Calculated properties

With PBE0-D3(BJ), we obtain for the gas-phase reaction GeCl3(OMe) → GeCl2(OMe) + Cl a bond dissociation enthalpy (BDE) at 298 K of 372.3 kJ mol⁻¹ and an entropy of reaction at 298 K and 1 bar of 148 J/(mol K).